Task: estimate the r²SCAN+D3(BJ) result for a neutral V_Br center in AcBr2I (space group Cmcm, #63) (24-atom supercell, referenced to the pure elements).
Answer: defect formation energy 4.22 eV

Task: estimate the r2SCAN result for Hg substituting for Ga in ZrCu2Ga (space group Fm-3m) (1 in 8) (remark: doubtful).
Answer: energy of substitution 0.54 eV